Calculated properties

Calculations on the (110) surface of tetragonal PtRh4Ta5 (space group #123) (8.0 Å film) with HSE yield a computed band gap of 0.00 eV.
Calculations on orthorhombic Sn2InFe3 (space group #65) with r²SCAN (remark: not the ground state) yield a bulk modulus of 91 GPa.
Calculations on rhombohedral Ag4GeSb3Te8 (space group #166) with OFR2 (remark: doubtful: it includes the strain energy of another functional's geometry) yield an energy of formation of -0.08 eV/atom.
With r²SCAN, we obtain for the Cd_Pd defect in tetragonal Ni6Pd (space group #139) (1 in 5) a density of states within about 0.4 eV of the Fermi level of 1.163 states/eV per atom, a spin polarisation near the Fermi level of -73.54 %, a net spin moment of the cell of 23.2 μB and a largest spin moment on one atom of 0.825 μB.
Calculations on a (101)-cut slab of MgBa (about 12 Å thick) with r²SCAN yield a density of states within about 0.2 eV of the Fermi level of 1.043 states/eV per atom.
With GAM, we obtain for orthorhombic Ni4Hf3Ge2Si2 (space group #71) a volume of 14.1 Å³/atom.
Calculations on the Sb_Te defect in trigonal TaHfSe3Te (space group #156) (1 in 4) with r2SCAN+D3(BJ) yield a density of states within about 0.4 eV of the Fermi level of 0.346 states/eV per atom.
Calculations on a sheet of W2MoS6 (space group Cm) (2 layers) with rev-vdW-DF2 (remark: doubtful) yield an ionization energy of 5.57 eV.
With PET-MAD-S 1.6 (machine-learned potential), we obtain for the (001) surface of monoclinic ordered PbS0.25Se0.5Te0.25 (space group #12) (14.2 Å film) a surface energy of 0.37 J/m2.
Calculations on the (110) surface of tetragonal TiScO (space group #129) (6.6 Å film) with r²SCAN yield a mean distance to the nearest neighbour of 2.133 Å, a distance between the film's outermost nuclei of 4.562 Å and a shortest distance between two atoms of 2.093 Å.
Calculations on trigonal Sn8Cu3Au5 (space group #156) with SOGGA yield a density of states within about 0.4 eV of the Fermi level of 0.349 states/eV per atom.
Calculations on the neutral Co_i defect in trigonal Al2CuNiCo (space group #156) (30-atom cell) with GGA-PBEsol yield a density of states within about 0.4 eV of the Fermi level of 0.628 states/eV per atom.